With optB88-vdW//rev-vdW-DF2, we obtain for the reaction (CH3)2NNH2* → N(CH3)2* + NH2* on Ir(111) precovered with 2.5 Me-amd per nm² (1.61 nm² cell, Me-amd: N,N'-dimethylacetamidinate) (remark: the same calculation in rev-vdW-DF2 missed its lab check on clean surfaces' barriers; any barrier to entering the layer is left out) an energy of the activated complex relative to the reactant in the gas phase of -0.90 eV. Calculations on the surface reaction SiH(CH₃)₃_ads → SiH(CH₃)₂_ads + CH₃_ads on Ru(0001) with an O precoverage of 9.8 × 10¹⁴ atoms/cm² (1.02 nm² cell) with rev-vdW-DF2 (remark: this method missed its lab check on clean surfaces' barriers; the barrier may be too high, as the path starts above the reactants' lowest state; the layer rearranges into a higher form than its reference, and a lower one may exist; any barrier to entering the layer is left out; DFT didn't follow the whole path) yield an energy of the activated complex relative to the reactant in the gas phase of 0.18 eV. With r2SCAN+rVV10//rev-vdW-DF2, we obtain for CH₃CH(CH₃)OH(a) → CH₃CH(CH₃)O(a) + H(a) on the Rh(111) surface with a preadsorbed fluorine density of 9.9 atoms/nm² (1.01 nm² cell) (remark: the same calculation in rev-vdW-DF2 missed its lab check on clean surfaces' barriers; any barrier to entering the layer is left out; the slab's lower magnetic state isn't used) an energy of the activated complex relative to the reactant in the gas phase of 0.02 eV. Calculations on the reaction Mo(CH2CHCH2)Cp(CO)2* → Mo(CH2CHCH2)Cp(CO)* + CO* on Mo(321) precovered with 1.8 CH2CHCH2 per nm² (1.67 nm² cell) with rev-vdW-DF2 (remark: this method missed its lab check on clean surfaces' barriers; the layer rearranges into a higher form than its reference, and a lower one may exist; the search may have missed a lower arrangement of the layer) yield an energy of the activated complex relative to the reactant in the gas phase of -4.79 eV and a transition-state energy relative to that on the clean surface, both referenced to the gas phase of 0.39 eV.